Simulation summary

Within hybrid DFT (HSE06), the (100) surface of CdZnS2 in P-4m2 (5.9 Å film) is found to have an electron affinity χ of 3.54 eV.
The (100) surface of copper germanium selenide (Cu2GeSe3) in Cmc21 (11.7 Å slab) was studied in DFT (r2SCAN), where its electron affinity χ equals 4.27 eV.
The (11-20) surface of ordered Ba0.5Ca0.5S in P63/mmc (10.4 Å slab) was studied in DFT-PBEsol, where its electron affinity χ equals 1.85 eV.
Within N12-SX, the (11-20) surface of ordered Cs0.8K0.2H in R-3m (4.3 Å slab) is found to have an electron affinity χ of 0.75 eV.
A sheet of BiSbSeTe2 in Cm (2 layers) was studied in r2SCAN+D3(BJ) (remark: doubtful), where its electron affinity χ equals 5.08 eV.
An atomically thin sheet of YHBrI was studied in hybrid DFT (HSE06) (remark: doubtful), where its electron affinity χ equals 2.31 eV.
The (100) surface of Al4GaPSb4 in Imm2 (8.5 Å slab) was studied in hybrid DFT (HSE06), where its electron affinity χ equals 3.95 eV.
Within DFT (r2SCAN), a (001)-oriented film of GaHg2CsSe4 (~9 Å thick, indexed on the ordered crystal's axes) is found to have an electron affinity χ of 3.72 eV.
Within vdW-DF-C09, an atomically thin sheet of ordered MoSe0.5Te1.5 in C2/m (2 layers thick) is found to have an electron affinity χ of 4.21 eV.
The (100) surface of K2PdS2 in Pbam (13.6 Å film) was studied in DFT (LDA), where its electron affinity χ equals 3.40 eV.
A rhodium-on-platinum substitution (Rh(Pt)) (site 3 of 3) in a sheet of Pt3VS2Se6 (11.1% Rh-doped) was studied in HISS (remark: doubtful), where its electron affinity χ equals 5.71 eV.
Within rev-vdW-DF2, the (010) surface of HgCd2S2Se in Imm2 (6.3 Å slab) is found to have an electron affinity χ of 4.51 eV.
Within HSE12s+SOC, the (11-20) surface of BiHgAs in R3m (10.0 Å slab) (remark: doubtful: this k-mesh is coarse for a metal) is found to have an electron affinity χ of 3.79 eV.
The (10-10) surface of MoVF6 in R-3 (4.5 Å slab) was studied in LDA+U, where its electron affinity χ equals 5.52 eV.
Within DFT (LDA), the (010) surface of Cd2OS in Cm (5.8 Å slab) is found to have an electron affinity χ of 4.75 eV.
Within HSEsol, the (010) surface of MgBe2Se3 in Cc (11.5 Å film) is found to have an electron affinity χ of 2.77 eV.
The (100) surface of RbTl2F7 in Cmmm (10.3 Å film) was studied in hybrid DFT (HSE06), where its electron affinity χ equals 5.87 eV.
Within r2SCAN+rVV10, an atomically thin sheet of PtS2Cl2 in C2/m (number of layers: 1) is found to have an electron affinity χ of 6.18 eV.
Within TM, the (100) surface of ordered Mg0.4Cd0.6Te in C2 (20.4 Å slab) is found to have an electron affinity χ of 4.14 eV.
The (110) surface of ZnBeTe2 in I-42d (8.3 Å slab) was studied in DFT-PBEsol, where its electron affinity χ equals 3.38 eV.
An atomically thin sheet of ZrHfSSe3 in Cm (2 layers thick) was studied in SCAN, where its electron affinity χ equals 5.15 eV.
The (110) surface of Cu3InO2 in Cmce (6.9 Å slab) was studied in N12, where its electron affinity χ equals 3.91 eV.
Within DFT (r2SCAN), a neutral missing oxygen atom (v(O)) in a sheet of CaO4Cl2 (28 atoms/cell) (remark: doubtful) is found to have an electron affinity χ of 1.71 eV.
Within OFR2, the (11-20) surface of CuIrS2 in R-3m (10.7 Å film) is found to have an electron affinity χ of 4.84 eV.